Formula; Symmetry; Case; Functional; Remark; Root mean square deviation (RMSD) of atomic positions from the lattice sites [Å]; Largest principal strain against the perfect crystal at equal volume, in any cell, uncertain by up to 2 points [%]
Ta; Im-3m; randomly placed Sb atoms on Ta sites, 3.0 per 100 lattice sites; PBEsol; -; 0.05; 0.3
N1 Ta2; P-3m1; random distribution of F on the N sublattice, 36% of N sites, equivalent to 12.1 per 100 total lattice sites; PBEsol; "the lattice partly rebuilt itself on relaxing; a cell changed shape, which a film might not allow"; 0.50; 4.0
RuAl; Pm-3m; randomly placed Mg atoms on Ru sites, 2.8 per 100 lattice sites, or 6% of the Ru sites; PBEsol; -; 0.09; 0.3
Al; Fm-3m; random distribution of Ar on the Al sublattice, 5.8 defects per 100 lattice sites; PBEsol; "the lattice partly rebuilt itself on relaxing; a cell changed shape, which a film might not allow"; 1.15; 12.0
Ir; Fm-3m; random distribution of Ge on the Ir sublattice, 5.8 defects per 100 lattice sites; PBEsol; -; 0.03; 0.1
Si2 Ti1; Fddd; random distribution of Cl on the Si sublattice, 18% of Si sites, equivalent to 11.9 per 100 total lattice sites; PBEsol; -; 0.21; 2.0